First-principles data

K4 O4 Ru1 [C2/m, #12]
functional: hybrid DFT (HSE06)
max. atomic spin moment ms: 1.359 μ_B

I6 K2 Na1 U1 [Fm-3m, #225]
functional: CAM-B3LYP
max. atomic spin moment ms: 2.928 μ_B